- orthorhombic VWNi₈ [Pmmm]: SevenNet-l3i5 (machine-learned potential) ΔH_f -0.1 eV per atom
- SbGaO3 [Pnma]: vdW-DF-cx (remark: doubtful: it includes the strain energy of another functional's geometry) ΔH_f -1.6 eV per atom